Calculated properties

Crystal  Symmetry  System  Functional  Remark  Result  experiment
monoclinic GeMgO3Sn  #8  -  SCAN  -  energy at which optical absorption first reaches 10 per micrometre 2.697 eV; reflectance at 589 nm 18.64 %; real part of the complex refractive index at 589 nm 2.520; k (589 nm) 0.000; real part of the complex refractive index at 193 nm 1.718; k (193 nm) 1.097  -
FeB-type YCu  Pnma  neutral Cu interstitial, 32-atom cell  DFT (r2SCAN)  -  N(E) within ~0.4 eV of E_F 0.698 states/eV per atom  -
tetragonal Al3Ru2  #139  (110) slab, 6.5 Å film  DFT (r2SCAN)  -  work function 4.6 eV  -
tetragonal AsPt5Y  #123  Sn_As center, 1 in 4  optPBE-vdW  -  N(E) within ~0.4 eV of E_F 0.260 states/eV per atom  -
orthorhombic B2Ga2O7Sr  #63  neutral Ga_i center, 48-atom cell  MS1  -  net μ_spin per cell 1 μ_B; maximum spin magnetic moment on a single atom 0.255 μ_B  -
tetragonal Al2Cr  #141  (001) slab, 17.3 Å film  DFT (LDA)  doubtful: it includes the strain energy of another functional's geometry  γ_surf 1.9 J m⁻²  -
LiEuO2  Pnma  (100) surface, 16.9 Å film  DFT (r2SCAN)  -  net magnetization 1.5 μB per atom  -
Ti4CuGa5  P4/m  (110) surface, 8.8 Å film  DFT (r2SCAN)  -  nearest-neighbor distance averaged over all atoms 2.599 angstrom; slab thickness between the outermost nuclei 7.560 angstrom; shortest interatomic distance 2.486 angstrom  -
monoclinic Ga2O7Si2  #12  -  r2SCAN+rVV10  -  theoretical maximum bandgap in the neighbourhood of the Fermi energy 4.557 eV; theoretical energy gap between occupied and unoccupied states 4.557 eV  -
monoclinic Ba4I5Sb  #12  (010) slab, 10.1 Å film  DFT (PBEsol)  -  EA 2.5 eV  -
Cs2SrSn2Se4  C2/m  -  hybrid DFT (HSE06)  -  theoretical electronic band gap 1.2 eV  -
orthorhombic RuTa5  #65  (010) slab, 13.7 Å film  WC  -  N(E) within ~0.2 eV of E_F 0.903 states/eV per atom  -
rhombohedral CdPb3S5Sn  #160  (11-20) slab, 6.1 Å film  DFT (PBEsol)  -  EA 4.0 eV  -
FeB-type GeZr  -  (001) slab, 10.7 Å film  hybrid DFT (HSE06)  -  theoretical electronic band gap 0.0 eV  bulk GeZr (Pnma): band gap 0 eV (metallic, no gap)
Pb3SnS4  R-3m  (10-10) surface, 3.6 Å film  hybrid DFT (HSE06)  -  nearest-neighbor distance averaged over all atoms 2.608 angstrom; slab thickness between the outermost nuclei 3.723 angstrom; shortest interatomic distance 2.455 angstrom  -
Hf5TiNi4Zn2  I4/mmm  -  DFT (r2SCAN)  doubtful: the cell and its end members may not have kept one structure  excess enthalpy over a mechanical mixture of P4/mmm Ti3Ni2Zn and P4/mmm Hf3Ni2Zn 13.83 meV atom⁻¹  -
tetragonal AlMo2V3  #123  -  AM05  -  N(E) within ~0.4 eV of E_F 0.864 states/eV per atom  -
orthorhombic AgCuS  #63  neutral Cu_Ag center, 24-atom cell, from the pure elements  optB86b-vdW  doubtful: it includes the strain energy of another functional's geometry  defect formation energy 0.0 eV  -
monoclinic La3NPSb  #11  (110) slab, 11.5 Å film  DFT (r2SCAN)  -  EA 2.9 eV  -
In5Al  Cmmm  neutral In vacancy (site 1 of 3), 36-atom cell  hybrid DFT (HSE06)  -  N(E) within ~0.4 eV of E_F 0.415 states/eV per atom  -
orthorhombic ordered In0.6Al0.4N  #44  neutral V_In center (site 2 of 2), 30-atom cell, from the pure elements  DFT (PBEsol)  -  defect formation energy 6.4 eV  -
monoclinic ordered Cd0.8Hg0.2S0.6Te0.4  #8  neutral Hg_Te center (next to 2 Cd and 2 Hg), 30-atom cell, from the pure elements  DFT (LDA)  doubtful: it includes the strain energy of another functional's geometry  defect formation energy 1.9 eV  -
orthorhombic AgHfSc  #62  (001) slab, 18.1 Å film  WC  -  N(E) within ~0.2 eV of E_F 1.525 states/eV per atom  -
Sc3RhAu2  P4/mmm  neutral Rh vacancy, 24-atom cell  DFT (r2SCAN)  -  average outward displacement of the defect's nearest neighbors -0.002 angstrom; largest atomic shift in the host crystal 0.050 angstrom  -
CaGeO3 wollastonite  #2  Ag_Ca center (site 3 of 3), 1 in 6  DD-RSH-CAM  doubtful  theoretical maximum bandgap in the neighbourhood of the Fermi energy 4.509 eV  -
rhombohedral Ge2Te16Ti9  #160  far pair  PBEsol+DMFT  -  maximum PM-phase persistent d-shell moment 0.103 μ_B; largest instantaneous d-shell moment m_inst 1.560 μ_B  -
triclinic Cu3Ge5K2O14  #2  In_Ge center (site 3 of 3), 1 in 5  DFT (r2SCAN)  -  net μ_spin per cell 2 μ_B; maximum spin magnetic moment on a single atom 0.643 μ_B  -
Y5CuGa4  P4/mmm  (101) surface, 13.7 Å film  DFT (PBEsol)  -  γ_surf 1.4 J m⁻²  -
triclinic HfNbZr3  #2  (010) slab, 14.0 Å film  DFT (PBEsol)  -  work function 3.8 eV  -
hexagonal Ge2Nb3SiTi3  #189  (10-10) slab, 5.9 Å film  HSE12s  -  N(E) within ~0.2 eV of E_F 0.868 states/eV per atom  -
monoclinic NbPd6Pt2  #12  -  HSE12s  -  theoretical electronic band gap 0.0 eV  -
tetragonal Ge2MnNb5  #115  -  PET-OMat-S (machine-learned potential)  -  transverse sound velocity v_t of the polycrystalline aggregate 2.923 km s⁻¹; Debye temperature from elastic constants 383.4 K  -